First-principles data

| crystal | symmetry | case | functional | remark | formation energy [eV] |
|---|---|---|---|---|---|
| MgCr6P4 | P-6m2 | neutral chromium vacancy defect (4-fold site), 33-atom cell, μ_i = μ_i(pure element) | PBEsol | - | 0.80 |
| HgZn3S2Se2 | P3m1 | neutral mercury vacancy defect (next to 4 Se), 48-atom cell, μ_i = μ_i(pure element) | PBEsol | - | 1.21 |
| Pd3AuP8 | R-3 | neutral gold on the palladium site, 24-atom cell, μ_i = μ_i(pure element) | r²SCAN | - | 1.51 |
| MnPdO4 | P21/c | neutral manganese on the palladium site, 36-atom cell, μ_i = μ_i(pure element) | r²SCAN+rVV10 | doubtful: it includes the strain energy of another functional's geometry | -4.72 |
| Y3PtNi8 | Cm | neutral yttrium vacancy defect (next to 12 Ni, 1 Pt and 3 Y), 36-atom cell, μ_i = μ_i(pure element) | PBEsol | doubtful: it relaxed to a cell whose proportions differ from the given one's by over 8% | 2.90 |
| Ta2RuFe3 | P63/mmc | neutral ruthenium on the iron site, 36-atom cell, μ_i = μ_i(pure element) | PBEsol | doubtful | 0.27 |
| Zr5TaSb2 | C2/c | neutral tantalum on the zirconium site (6-fold site), 32-atom cell, μ_i = μ_i(pure element) | r²SCAN | - | 1.03 |
| Ni2CuAl2 | R3m | neutral Al vacancy (next to 6 Al, 3 Cu and 3 Ni), 35-atom cell, from the pure elements | BEEF-vdW | doubtful: it includes the strain energy of another functional's geometry | 1.06 |
| Tl2Hg3Se4 | C2/c | neutral thallium vacancy defect, 36-atom cell, μ_i = μ_i(pure element) | PET-OMAD-S (machine-learned potential) | - | 1.08 |
| Hf2RuSi2 | C2/m | neutral Ru vacancy, 30-atom cell, from the pure elements | r²SCAN+SOC | doubtful: it includes the strain energy of another functional's geometry | 2.29 |
| Hf3CN2 | P4/mmm | neutral N vacancy (site 3 of 3), 48-atom cell, from the pure elements | PBEsol | - | 3.68 |
| ScFe2Pt9 | P4/mmm | neutral platinum vacancy defect (site 3 of 4), 24-atom cell, μ_i = μ_i(pure element) | PBEsol | not the ground state | 1.89 |
| Ga3AlN2Sb2 | P1 | neutral antimony on the gallium site (site 6 of 6), 32-atom cell, μ_i = μ_i(pure element) | r²SCAN | - | 2.04 |
| Sr2Zn3Ga5 | P-4m2 | neutral zinc vacancy defect (4-fold site), 30-atom cell, μ_i = μ_i(pure element) | r²SCAN+D3(BJ)-ATM | - | 1.02 |
| La3Y2Sn3 | P63/mcm | neutral yttrium on the tin site, 32-atom cell, μ_i = μ_i(pure element) | MACE-MPA-0 (machine-learned potential) | - | 2.68 |
| Ti2TaNbC2 | P3m1 | neutral niobium vacancy defect (site 1 of 2), 48-atom cell, μ_i = μ_i(pure element) | HSE06 | doubtful: it includes the strain energy of another functional's geometry | 5.77 |
| SnGeS2Se2 | P3m1 | neutral selenium on the germanium site, 24-atom cell, μ_i = μ_i(pure element) | r²SCAN+D3(BJ) | - | 1.20 |
| Ca2MgNi4Sb3 | P-4m2 | neutral Mg interstitial, 30-atom cell, from the pure elements | PBEsol | - | 2.14 |
| TiPbO4 | I41md | neutral titanium vacancy defect, 24-atom cell, μ_i = μ_i(pure element) | r²SCAN | doubtful: the cell's symmetry or starting geometry may have kept it from a lower structure | 16.33 |
| Ge4Si3C3 | Cm | neutral germanium vacancy defect (next to 1 Ge and 3 Si), 30-atom cell, μ_i = μ_i(pure element) | PET-OMat-S (machine-learned potential) | doubtful: the cell's symmetry or starting geometry may have kept it from a lower structure | -0.77 |
| Mg2Cd3Te5 | Cm | neutral Te vacancy (site 2 of 5), 30-atom cell, from the pure elements | r²SCAN+rVV10 | doubtful: it includes the strain energy of another functional's geometry | 3.55 |
| LaAg3Zn2 | P6/mmm | neutral zinc vacancy defect, 36-atom cell, μ_i = μ_i(pure element) | r²SCAN+SOC | doubtful: it includes the strain energy of another functional's geometry | 0.97 |
| PbSn2S2Se | P21 | neutral selenium on the sulfur site, 24-atom cell, μ_i = μ_i(pure element) | HSE06 | doubtful: it includes the strain energy of another functional's geometry | 0.00 |
| Mg2Cd4ZnSe7 | R3m | neutral Cd vacancy (site 2 of 4), 42-atom cell, from the pure elements | PBEsol | - | 3.43 |